Calculated properties

formula, case, functional, remark, result
anatase polymorph of TiO2 doped substitutionally with 1 Lu (for Ti) and interstitially with 1 H per 16 formula units, "configuration: lowest-energy found, stress: none, space group: Pm", r2SCAN+rVV10, not checked against measurements, CN_eff(Lu) 5.9; greatest distance of any Lu atom from its ideal site 0.02 Å; greatest distance of any O atom from its ideal site 0.49 Å; average bond length at the H sites 0.974 Å; min. H bond length 0.974 Å; CN_eff(H) 1
polar orthorhombic (Pca21) Hf0.5Zr0.5O2 with Lu on 6.25% of the cation sites and compensating vacancies on 1.56% of the O sites, "clamped to the polar phase's (001) plane at +2% biaxial strain, in its own lowest orientation, one quasi-random Hf15Zr15Lu2O63 cell", r2SCAN+rVV10, -, "CN_eff(Lu) 6.3; d_mean(Lu), bond length 2.230 Å; CN_eff(Hf) 6.6; d_mean(Hf), bond length 2.139 Å; CN_eff(Zr) 6.5; d_mean(Zr), bond length 2.149 Å"